DFT results

Task: estimate the DFT-PBE result for Zr6B2S7 (space group P-31m).
Answer: average volume per atom 22 Å³/atom

Q: What does r2SCAN+U give for LiVF3 (space group Cmc21)?
A: The crystallographic density Dx is 3.40 g/cm3 and the E_compound − E_competing phases is 26 meV atom⁻¹.

Q: What does DFT-HSE06 give for PbLuO2Cl (space group P21/m)?
A: The calculated Eg is 4.3 eV.

Task: estimate the r2SCAN+rVV10 result for Fe2IBr3 (space group Pm).
Answer: site magnetic moment (max.) 3.54 μB, μ0M 0.00 T and FM stabilisation energy against the most favourable competing order -94 meV per magnetic atom